{"compound": "Y5Pd2Bi", "space_group": "I4/mcm", "method": "r2SCAN+rVV10", "average volume per atom [Å3/atom]": 25.9}
{"compound": "Ba2CaUO6", "space_group": "Fm-3m", "method": "r²SCAN", "crystal density [g/cm3]": 6.54, "formation energy ΔE_cp relative to the most competing phases [meV per atom]": 27, "cohesive energy [eV/atom]": 6.23}
{"compound": "RbLi2AlF6", "space_group": "Immm", "method": "r²SCAN", "average volume per atom [Å3/atom]": 12.8}
{"compound": "La5Cr3Tc3O18", "space_group": "P3", "method": "r²SCAN", "calculated minimum direct energy gap [eV]": 1.63}
{"compound": "CuNiO(SO4)", "space_group": "C2/c", "method": "r²SCAN", "crystal density [g/cm3]": 4.49, "formation energy ΔE_cp relative to the most competing phases [meV per atom]": 71, "cohesive energy [eV/atom]": 4.39}
{"compound": "Sn2SiO4", "space_group": "C2/c", "method": "r2SCAN+U", "average volume per atom [Å3/atom]": 19.1}
{"compound": "corundum-type chromic oxide", "system": "element: Cr", "method": "PBEsol+U+V (U and V by linear response)", "maximum atomic moment m_max within PBEsol+U+V [μ_B]": 2.46}
{"compound": "CsCu2F6", "space_group": "I41/amd", "method": "r²SCAN", "average volume per atom [Å3/atom]": 14.8}